Q: What does r2SCAN give for Sn on C's site next to a vacancy of C in C (space group Fd-3m) (net spin 2 μB at charge 0 and 1 μB at charge -1) (remark: from an extrapolated curve; such values missed their lab check)?
A: The ΔE$_{rel}$ at q = -1, initial geometry q = 0 is 0.02 eV and the S (q = -1, from the q = 0 geometry) is 0.19.

Q: What does r2SCAN ΔSCF on r2SCAN+rVV10 geometries give for a Sn atom (in Br3Sn; bonded to 3 Br, and to 2 O of the surface) of the adsorbed product of the step O-H* + SnBr4 → O-SnBr3* + HBr on hydroxylated wurtzite ZnO(0001) with a bridging OH density of 5.6 × 10¹⁴ cm⁻² (areal coverage of 0.92 per square nanometer) (remark: its lab check passed, but had no case like this; the slab has an unscreened polarization field; the slab's own field lowers the top's lines by roughly 0.2 eV against the substrate's; its calibration, in a metal, may not carry over; the product may have lower forms; less sure, as electrons probably drifted into a level that the hole pulls down)?
A: The E$_{B}$(Sn 3d5/2) (adsorbate-free surface E$_{vac}$ = 0, calibrated to one experimental line) is 490.22 eV.

Q: What does RPBE//rev-vdW-DF2 give for the reaction Ti(N(CH3)2)3Cp(NH)* → Ti(N(CH3)2)3(Cp)* + NH* on N/Ti-terminated TiN(100) (remark: a much lower path may exist)?
A: The energy barrier for the surface reaction from the adsorbed initial state is 1.01 eV.

Task: estimate the r2SCAN+rVV10 result for a free-standing (100) film of 6 cation layers cut from polar orthorhombic (Pca21) HfO2 (polar axis c, 1×2 cell, bare, doped with 1 Y for Hf and 1 interstitial H per 51 Å² cell, dopants in the middle layers) (remark: not checked against measurements; the doped film is only metastable).
Answer: Y incorporation energy (sources: bixbyite Y$_{2}$O$_{3}$ and H$_{2}$O, sink: monoclinic HfO$_{2}$) 0.218 eV per Y and absolute change in vacuum-level offset upon doping 0.24 eV